KSc2NbO6 (R3, rhombohedral) by DFT (PBEsol) → formation energy -3.03 eV/atom
CaB2C2 (I4/mcm) by DFT (PBEsol) → formation energy -0.36 eV/atom
AcLaTl2Se2S2 (P2/m, monoclinic) by optB86b-vdW (remark: doubtful: it includes the strain energy of another functional's geometry) → formation energy -1.54 eV/atom
V5Ni (P2/m) by DFT (PBEsol) (remark: doubtful: it relaxed to a cell whose proportions differ from the given one's by over 8%) → formation energy -0.07 eV/atom
TiPtS2Se2 (P-3m1, trigonal) by HSE06+D3(BJ) → formation energy -0.97 eV/atom
SrFeN (P4/nmm, tetragonal) by HSE06 hybrid DFT (remark: doubtful: it includes the strain energy of another functional's geometry) → formation energy -0.27 eV/atom
MgYFe4 (F-43m, cubic) by rVV10 → formation energy -0.03 eV/atom
Ca2Au3Si (Pmm2, orthorhombic) by PET-OMAD-S (machine-learned potential) → formation energy -0.67 eV/atom
Ni2AgAl3 (Cmmm, orthorhombic) by DFT-LDA → formation energy -0.44 eV/atom
Zr2RuN3 (P-3m1) by rev-vdW-DF2 (remark: doubtful: it includes the strain energy of another functional's geometry) → formation energy -1.22 eV/atom
Hf2Zr4TiVN4 (Imm2) by HSE06 hybrid DFT → formation energy -1.23 eV/atom
TiRu3Al2 (Cmmm, orthorhombic) by r2SCAN+SOC → formation energy -0.80 eV/atom
Mg2TaAlB8 (P6/mmm) by AM05 → formation energy -0.32 eV/atom
Ba3HfZr2O9 (P-3m1, trigonal) by r2SCAN+D3(BJ)-ATM → formation energy -3.66 eV/atom
Cd2InN (R-3m, rhombohedral) by HSE06 hybrid DFT → formation energy 0.46 eV/atom
Sc2GaC (R3m, rhombohedral) by r2SCAN meta-GGA → formation energy -0.65 eV/atom